crystal; space group; functional; result
beta-LiGaO2; -; r2SCAN; "dimensionless Fröhlich parameter α (electrons) 1.43; large-polaron binding energy Ep (electrons) 120.4 meV; effective mass of the large electron polaron 0.543 mₑ; dimensionless Fröhlich parameter α (holes) 3.18; binding energy of the large hole polaron 276.2 meV; mean LO-phonon energy ELO 83 meV"
RhPO4; Cmcm; r2SCAN; "dimensionless Fröhlich parameter α (electrons) 0.97; large-polaron binding energy Ep (electrons) 96.5 meV; dimensionless Fröhlich parameter α (holes) 1.23; binding energy of the large hole polaron 123.5 meV; Fröhlich polaron mass for holes 2.321 mₑ; mean LO-phonon energy ELO 99 meV"